DFT results

yttrium indium oxide (Y₃InO₆) [Pc, No. 7]; DFT (r2SCAN); average bond length from In to its 6 closest atoms 2.206 angstrom; average bond length from Y to its 6 closest atoms 2.297 angstrom
Cd₃In₂GeO₈ [Cm, No. 8]; DFT (LDA); average bond length from In to its 6 closest atoms 2.213 angstrom
indium scandium aluminum nitride (In₂ScAlN₄) [P2/m, No. 10]; DFT (PBE); average bond length from In to its 6 closest atoms 2.332 angstrom
In₂SbAsSeTe₅ [Pm, No. 6]; PBE+D3(BJ); average bond length from In to its 6 closest atoms 2.981 angstrom
aluminum indium gallium nitride (Al₂InGa₃N₆) [C2/m, No. 12]; DFT (PBE); average bond length from In to its 6 closest atoms 2.239 angstrom; average bond length from Al to its 6 closest atoms 2.098 angstrom
copper aluminum indium oxide (Cu₃Al₂InO₆) [C2/m, No. 12]; DFT (PBEsol); average bond length from In to its 6 closest atoms 2.156 angstrom; average bond length from Al to its 6 closest atoms 1.930 angstrom
YScInGaN₄ [P2/m, No. 10]; DFT (LDA); average bond length from In to its 6 closest atoms 2.256 angstrom; average bond length from Ga to its 6 closest atoms 2.260 angstrom
scandium indium aluminum nitride (Sc₄In₃AlN₈) [Cm, No. 8]; DFT (PBEsol); average bond length from In to its 6 closest atoms 2.296 angstrom
scandium indium gallium nitride (Sc₃In₂GaN₆) [C2/m, No. 12]; DFT (PBEsol); average bond length from In to its 6 closest atoms 2.294 angstrom; average bond length from Ga to its 6 closest atoms 2.204 angstrom
Y₆Sc₄InGaN₁₂ [C2/m, No. 12]; DFT (r2SCAN); average bond length from In to its 6 closest atoms 2.431 angstrom; average bond length from Ga to its 6 closest atoms 2.350 angstrom
aluminum indium gallium nitride (AlIn₂Ga₃N₆) [C2/m, No. 12]; DFT (PBE); average bond length from In to its 6 closest atoms 2.283 angstrom; average bond length from Al to its 6 closest atoms 2.128 angstrom
AlInGa₂Zn₂O₈ [Pm, No. 6]; DFT (PBEsol); average bond length from In to its 6 closest atoms 2.205 angstrom; average bond length from Al to its 6 closest atoms 2.003 angstrom
ordered Sc₀.₅In₀.₅N [C2/m, No. 12]; DFT (r2SCAN); average bond length from In to its 6 closest atoms 2.311 angstrom
Sc₂InGaAl₂N₆ [C2, No. 5]; DFT (PBEsol); average bond length from In to its 6 closest atoms 2.255 angstrom; average bond length from Ga to its 6 closest atoms 2.162 angstrom